First-principles data

reaction Pt(CH$_{3}$)$_{2}$(CO)$_{2}$* → Pt(CH$_{3}$)$_{2}$(CO)* + CO* on Si-terminated PtSi(011) (axes b < a < c) | RPBE//rev-vdW-DF2 (remark: this method puts whole depositions too far uphill) | energy of reaction with all species adsorbed separately -0.05 eV
hexafluoroacetylacetone (enol) adsorbed on α-cristobalite SiO2(101) with 4.9 Si-CH3 per nm², undissociated, 0.61 molecules/nm² | ωB97M-V//r2SCAN+rVV10 (remark: not checked against measurements) | adsorption energy (negative if bound) -0.51 eV